Q: What does HSE06 ΔSCF give for an O atom (bonded to 2 Si at 1.62 to 1.64 Å with an angle of 139°; 3.2 Å from the defect's centre; 1.6 Å into the amorphous SiO2 from the interface) at a Si dangling bond (backed by three Si, a centre of the Pb family) (charge -1; 1.2 Å into the Si from the interface) in a stack of SiO2/Si(001) (model 2) (remark: atoms' shifts narrowly missed their lab check; one small model of the interface)?
A: The O 1s core-level shift relative to the same atom in the defect-free structure is -0.76 eV.

Q: What does PBEsol ΔSCF on HSE06 geometries give for an O atom (bonded to 3 Zr at 2.08 to 2.31 Å; 5.2 Å from the defect's centre; 4.5 Å into the amorphous ZrO2 from the interface) at an O vacancy (charge +1; spin moment 1 μB; 1.7 Å into the amorphous ZrO2 from the interface) in a stack of a-ZrO2/a-Al2O3 stack (remark: atoms' shifts narrowly missed their lab check; one small model of the interface; the mean of any spin-split line; includes a wider rearrangement of the stack; the carrier is trapped on other atoms nearby)?
A: The O 1s core-level shift relative to the same atom in the defect-free structure is 0.54 eV.